Simulation summary

hexagonal BN (boron nitride) (P6<sub>3</sub>/mmc, #194) was studied in an optimally tuned hybrid, where its calculated E<sub>g</sub> equals 6.24 eV. Experiment gives it a band gap of 6.0 eV (hexagonal). The (10-11) surface of hexagonal Ti<sub>2</sub>TaN<sub>3</sub> (P6<sub>3</sub>/mmc, #194) was studied in r2SCAN meta-GGA, where its surface energy σ equals 2.78 J m⁻².